DFT-PBEsol run on La₂Sc₃Ga₂N₇ [I4mm, No. 107] finished: heat of formation = -1.18 eV per atom
DFT-PBEsol run on PtMo₂Si₂ [C2/m, No. 12] finished: atomic volume = 14.4 Å3/atom
DFT (LDA) run on RbO₄Cl [P4₂/nmc, No. 137], on the lattice of CsO4Cl finished: calculated min. direct gap = 5.155 eV
TASK run on Mg₂TiSiN₄ [Pmn2₁, No. 31], +1.5% biaxial strain in the (001) plane finished: calculated band gap = 3.58 eV
PET-OMat-S (machine-learned potential) run on Ba₂Ca₂ZnCd [Amm2, No. 38] finished: heat of formation = -0.18 eV per atom
r2SCAN+D3(BJ) run on Sr2TeSeS2 [Pm] finished: heat of formation = -1.50 eV per atom
PET-MAD-S 1.6 (machine-learned potential) run on Hg3ZrSe2Br6 [P21/c] finished: heat of formation = -1.04 eV per atom
HSE06+D3 run on ScSb₃Se₄TeS [Pm, No. 6], at 3 GPa finished: a = 6.887 Å, unit-cell parameter b = 3.914 Å, lattice parameter c = 9.617 Å, D_calc = 5.850 g/cm3, mean nearest-neighbour distance = 2.668 Å, shortest Sc nearest-neighbour distance = 2.691 Å
DFT-r2SCAN run on AgSn [P6₃/mmc, No. 194] finished: calculated band gap = 0.00 eV
B1WC run on Pb₄SSeTe₂ [I4/mmm, No. 139] (remark: doubtful: it includes the strain energy of another functional's geometry) finished: relative energy E_rel (reference: P4/mmm ordering) = -20.17 meV atom⁻¹
DFT (LDA) run on TaCuAgAl [F-43m, No. 216] (remark: doubtful) finished: density of electronic states g(E) within roughly 0.2 eV on either side of the Fermi level = 0.692 states/eV per atom, ⟨v_F⟩ = 3.389 10⁵ m/s
DFT-HSE06 run on Co4Pd3Fe2 [C2/m] (remark: doubtful: it includes the strain energy of another functional's geometry) finished: heat of formation = -0.16 eV per atom
DFT-HSE06 run on Pd4Cd3 [R-3] finished: density of electronic states g(E) within roughly 0.4 eV on either side of the Fermi level = 0.295 states/eV per atom
DFT-PBEsol run on SnPtNi₆ [P4/mmm, No. 123] finished: heat of formation = -0.14 eV per atom
DFT-PBEsol run on Co₂Pd₂Pt [I4mm, No. 107] finished: incompressibility = 230 GPa
DFT-r2SCAN run on V₂MoO₆ [P-31m, No. 162], +3.6% biaxial strain in the (0001) plane finished: a = 5.036 Å, lattice parameter c = 4.268 Å, D_calc = 5.204 g/cm3, mean nearest-neighbour distance = 1.983 Å, shortest Mo nearest-neighbour distance = 1.986 Å, maximum distance from Mo to its first-shell neighbors = 1.986 Å
DFT-HSE06 run on InAl₃STe₅ [Cm, No. 8], at 3 GPa (remark: doubtful) finished: electron band mass = 0.25 m_e
DFT-r2SCAN run on Hg₃BeTe₄ [R3m, No. 160] finished: atomic volume = 32.3 Å3/atom
DFT-HSE06 run on N-Nb₂O₅ [C2/m, No. 12], -2.4% biaxial strain in the (001) plane finished: electron band mass = 0.77 m_e; vs lab value: unstrained Nb2O5 (phase not stated): electron mass = 3 m_e (density-of-states)
MACE-MPA-0 (machine-learned potential) run on ordered ScAs₀.₅Sb₀.₅ [P6₃/mmc, No. 194] finished: arithmetic mean of the Voigt and Reuss shear moduli = 47.06 GPa, polycrystalline Young's modulus (Hill) = 116.0 GPa, elastic stiffness constant C11 = 116.9 GPa, elastic stiffness constant C12 = 35.04 GPa, elastic stiffness constant C13 = 54.92 GPa, elastic stiffness constant C33 = 130.7 GPa
DFT-PBEsol run on PdAu₆ [R-3m, No. 166] finished: atomic volume = 16.7 Å3/atom
DFT-PBEsol run on ordered Si₀.₃₇₅Ge₀.₆₂₅O₂ [P1, No. 1], at 6 GPa finished: electron band mass = 0.43 m_e
DFT-HSE06 run on HfSiGe₂O₈ [P-1, No. 2], P-1 order with 50% unlike pairs finished: atomic volume = 9.6 Å3/atom
DFT-r2SCAN run on NbPtCu₄ [F-43m, No. 216], +3.6% biaxial strain in the (001) plane finished: density of electronic states g(E) within roughly 0.2 eV on either side of the Fermi level = 0.580 states/eV per atom, mean in-plane stress σ_∥ (positive = tensile) = 10.45 GPa